Computed values

Task: estimate the PBEsol result for CoZrHfAs (P21/m, #11).
Answer: volume per atom 16.9 Å^3/atom

Q: What does r2SCAN give for Pd2TiZr (P4/mmm, #123)?
A: The volume per atom is 17.0 Å^3/atom.